{"compound": "BaSrBiInS₅", "space_group": "Cmc2₁", "method": "PBEsol", "CBM effective mass [m₀]": 0.27}
{"compound": "CsCuCdTe2", "space_group": "Cmme", "method": "LDA", "CBM effective mass [m₀]": 0.21}
{"compound": "MgHg3Se2Te2", "space_group": "Cmm2", "method": "r2SCAN", "remark": "doubtful: the gap is so narrow that the bands may be inverted", "CBM effective mass [m₀]": 0.03}
{"compound": "Ag₂HPS₄", "space_group": "P1", "method": "TASK", "CBM effective mass [m₀]": 0.72}